DFT results

## zinc indium gallium sulfide (ZnInGaS₄) in I4̄, no. 82
hybrid DFT (HSE06) results
calculated lowest direct bandgap: 3.02 eV

## rucklidgeite (PbBi₂Te₄)
r²SCAN+rVV10 results
interlayer sliding barrier: 2.88 meV/Å^2

## ThNH in R3̄m, no. 166
r²SCAN+rVV10 results
ρ: 9.06 g cm⁻³
cohesive energy per atom: 5.99 eV per atom

## potassium calcium phosphide (KCaP) in P4/nmm, no. 129
r²SCAN+rVV10 results
formation energy from the elements: -0.97 eV per atom